V_O with added N near the a-SiO2/a-InGaZnO4 interface (model 2), distance from interface 1 into the amorphous InGaZnO4: 1.2 Å; HSE06 hybrid DFT (remark: one site in one model; the defect moves or rebonds away from this site; a nearby site is lower; a lower state of another sort isn't counted; a lower structure may be missing; includes a wider rearrangement of the stack; an unsure charge correction; not checked against measurements); energy change on passivation, atoms exchanged with N2 molecules, Fermi level at midgap of amorphous InGaZnO4 (negative if exothermic) 1.10 eV; reaction energy for passivating the defect with NH3 and liberating 3/2 H2, Fermi level at the middle of the amorphous InGaZnO4 band gap (exothermic negative) 2.22 eV
V_O–N complex near the Al2O3/GaN(0001) interface, Al2O3/GaN interface #1 (Ga-polar, (0001)), 0.8 Å on the amorphous Al2O3 side; HSE06 hybrid DFT (remark: one site in one model; a lower structure may be missing; not checked against measurements); reaction energy ΔE of passivation by atom exchange with N2 molecules, for a Fermi level in the middle of the GaN band gap (ΔE < 0 if exothermic) 0.42 eV; ΔE_pass for NH3 → 3/2 H2 passivation (exothermic < 0), E_F at midgap of GaN 1.54 eV